Mg2Hf6CN7 (Fm-3m) was studied in DFT-r2SCAN, where its optical transmission window width above the lowest-energy plasmon equals 0.00 eV, its bandwidth of hyperbolic dispersion equals 0.00 eV, its CIE 1976 a,b chroma equals 53, its lightness L* equals 62, its color coordinate a* equals 5 and its colour coordinate b* equals 53.
Within DFT-r2SCAN, trigonal Sc<sub>2</sub>NF<sub>2</sub> (P-3m1, #164) is found to have an optical transmission window width above the lowest-energy plasmon of 0.12 eV, a bandwidth of hyperbolic dispersion of 1.79 eV, a CIE 1976 a,b chroma of 32, a lightness L* of 60, a color coordinate a* of 31 and a colour coordinate b* of 6.
Within DFT-r2SCAN, monoclinic MgZr<sub>2</sub>N<sub>3</sub> (C2/c, #15) is found to have an optical transmission window width above the lowest-energy plasmon of 0.66 eV, a bandwidth of hyperbolic dispersion of 0.29 eV, a CIE 1976 a,b chroma of 33, a lightness L* of 43, a color coordinate a* of 28 and a colour coordinate b* of -18.
monoclinic Li<sub>3</sub>BC<sub>2</sub> (C2/m, #12) was studied in DFT-r2SCAN, where its optical transmission window width above the lowest-energy plasmon equals 0.40 eV, its bandwidth of hyperbolic dispersion equals 2.31 eV, its CIE 1976 a,b chroma equals 1, its lightness L* equals 83, its color coordinate a* equals -1 and its colour coordinate b* equals 1.